formula; case; method; remark; log10 of an upper bound on the high-pressure rate constant in s⁻¹ (200 °C); log10 of an upper bound on the high-pressure rate constant in s⁻¹ (300 °C); log10 of an upper bound on the high-pressure rate constant in s⁻¹ (400 °C)
gas-phase reaction Ag(hfac) → Ag + hfac; hfac: hexafluoroacetylacetonato; a collision-limit estimate on PBE0-D3(BJ); not checked against measurements; -12.5; -7.3; -3.7
gas-phase reaction SiH(OMe)3 → Si(OMe)3 + H; -; a collision-limit estimate on ωB97M(2)//PBE0-D3(BJ); not checked against measurements; -28.6; -20.7; -15.2
gas-phase reaction BeEt2 → BeEt + Et; -; a collision-limit estimate on CCSD(T)//PBE0-D3(BJ); not checked against measurements; -20.4; -13.5; -8.6
gas-phase reaction HfCl(NH2)3 → Hf(NH2)3 + Cl; -; a collision-limit estimate on CCSD(T)//PBE0-D3(BJ); not checked against measurements; -41.3; -31.2; -24.1